According to r2SCAN+U, monoclinic Re3FeMn3F21 (Cc) has an elastic shear modulus of 20 GPa and a Young's modulus of 47 GPa. At the r²SCAN level, orthorhombic Ga2SrGeN4 (Ama2) shows a theoretical band-gap energy of 2.0 eV. According to r²SCAN, triclinic Zr3Sb2O10 (P-1) has an enthalpy of formation of -2.8 eV atom⁻¹. According to r²SCAN, cubic Ga2RhV (Fm-3m) has a maximum magnetic moment on an individual atom of 2.20 μB, a net magnetization of 0.55 T, an abs(P(EF)) of 25 % and an energetic preference for ferromagnetism over the lowest-lying alternative ordering of 144 meV per magnetic atom. According to r2SCAN+U, monoclinic Ti3GaO6 (C2/m) has a V/N of 12 Å³/atom. At the r²SCAN level, triclinic NbAgSrO4 (P1) shows a magnetization M of 0.0 μB/atom. According to r²SCAN, orthorhombic HfPd2O5 (Pnma) has a magnetization M of 0.0 μB/atom. At the r²SCAN level, orthorhombic IrTa (Pmma) shows an enthalpy of formation of -0.6 eV atom⁻¹.